Computed values

Formula, Symmetry, System, Functional, Remark, Result
monoclinic Ag1 Ga1 O1 S1, No. 14, -, r2SCAN with spin–orbit coupling, "The undoped crystal's own electrons and holes change the coefficient by 10 μV/K or more up to 10¹⁸ per cm³ at 900 K, and the second set's often at heavier doping and lower temperature too. Those values hang on the gap, and on giving electrons and holes the same relaxation time. r2SCAN usually makes a gap too narrow. HSE06 gives these bands a gap of 1.91 eV", undoped conductivity σ divided by scattering time τ at 900 K 0.0064 ×10¹⁸ per Ω m s
MoO2F2, Cmcm, at 300 K, r2SCAN+rVV10, -, 50% quantile of the κL-weighted phonon frequency distribution for a 100 nm grain size 113 cm^-1; 90% quantile of the κL-weighted phonon frequency distribution for a 100 nm grain size 680 cm^-1
tetragonal Ba1 Ge2 Rh2, No. 139, conduction-band electrons, r2SCAN with spin–orbit coupling, "The undoped crystal's own electrons and holes change the coefficient by 10 μV/K or more up to 10²⁰ per cm³ at 300 K, up to 10²¹ at 600 K and up to 10²¹ at 900 K, and the second set's often at heavier doping and lower temperature too. Those values hang on the overlap, and on giving electrons and holes the same relaxation time. HSE06 gives these bands no gap", "Seebeck coefficient (1e+18 cm⁻³ doping, 600 K) -3 μV K⁻¹; Seebeck coefficient (1e+19 cm⁻³ doping, 600 K) -3 μV K⁻¹; Seebeck coefficient (1e+20 cm⁻³ doping, 600 K) -3 μV K⁻¹; Seebeck coefficient (1e+21 cm⁻³ doping, 600 K) -8 μV K⁻¹"
LiGeNbO5, Pnma, -, r2SCAN, -, average self-force constant of Li 44 N/m; average self-force constant of Ge 582 N/m; average self-force constant of Nb 580 N/m; average self-force constant of O 261 N/m
TbAl3(BO3)4, R32, -, r2SCAN, -, ordinary index of refraction no (E ⊥ c) 1.782; nc 1.709
zirconium thallium carbide MAX phase, -, conduction-band electrons, r2SCAN with spin–orbit coupling, "The undoped crystal's own electrons and holes change the coefficient by 10 μV/K or more up to 10²¹ per cm³ at 300 K, up to 10²¹ at 600 K and up to 10²¹ at 900 K, and the second set's often at heavier doping and lower temperature too. Those values, of which some even have their sign reversed, hang on the overlap, and on giving electrons and holes the same relaxation time. r2SCAN can close a real gap. HSE06 gives these bands no gap", "Seebeck coefficient (1e+18 cm⁻³ doping, 600 K) 16 μV K⁻¹; Seebeck coefficient (1e+19 cm⁻³ doping, 600 K) 16 μV K⁻¹; Seebeck coefficient (1e+20 cm⁻³ doping, 600 K) 16 μV K⁻¹; Seebeck coefficient (1e+21 cm⁻³ doping, 600 K) 14 μV K⁻¹"
BaAg2SiSe4, I222, -, r2SCAN+rVV10 and r2SCAN, -, maximum longitudinal piezoelectric stress coefficient 0.06 C/m2; largest longitudinal piezoelectric charge coefficient 1.7 pC/N; maximum piezoelectric strain constant in shear 8.4 pC/N; magnitude of dh 0.0 pC/N; maximum longitudinal piezoelectric voltage coefficient 17.0 mV m/N; highest thickness coupling coefficient k_t² 0.1 %
rhombohedral In1 Mn2 O6 Sc1, No. 146, -, r2SCAN+U, -, manganese phonon band centre 268 cm^-1; scandium phonon band centre 280 cm^-1; indium phonon band centre 166 cm^-1; oxygen phonon band centre 418 cm^-1